Simulation summary

With r2SCAN ΔSCF on r2SCAN+rVV10 geometries, we obtain for a C atom (in C7H5CoO2; bonded to H, 2 C and Co; one of 5 alike) of reacted CoCp(CO)2 (turned into C7H7CoNO2 (with NH2 from the slab, on Hf)) on aminated monoclinic HfO2(001) slab with 3.8 NH2 and 3.8 OH per nm², both in bridge sites (0.95 nm⁻² coverage) (remark: not checked against measurements; the surface is metastable, as it has a lower form; other products may be lower; less sure, as electrons probably drifted into a level that the hole pulls down) a core-level C 1s binding-energy shift (relative to C bonded to H, 2 C and Co in gaseous CoCp(CO)2) of -1.77 eV and a final-state (screening) part of the C 1s shift (relative to C bonded to H, 2 C and Co in gaseous CoCp(CO)2) of -1.02 eV. With r2SCAN ΔSCF on r2SCAN+rVV10 geometries, we obtain for a C atom (in C5H14InO; bonded to 3 H and C; one of 2 alike) of reacted InMe2(OiPr) (turned into C5H14InO (with H from the slab, on O)) on (101) surface of α-cristobalite SiO2 with a single-silanol density of 4.9 nm⁻² (0.61 nm⁻² coverage) (remark: not checked against measurements; other products may be lower) a core-level C 1s binding-energy shift (relative to C bonded to 3 H and C in gaseous InMe2(OiPr), a mean over 2 such atoms) of 0.72 eV, an initial-state part of the C 1s shift (relative to C bonded to 3 H and C in gaseous InMe2(OiPr), a mean over 2 such atoms) of 1.30 eV and a final-state (screening) part of the C 1s shift (relative to C bonded to 3 H and C in gaseous InMe2(OiPr), a mean over 2 such atoms) of -0.58 eV.